{"formula": "triclinic Rb3AgSnO5", "sg": "P-1, no. 2", "xc": "HSE", "calculated minimum direct band gap [eV]": 2.16}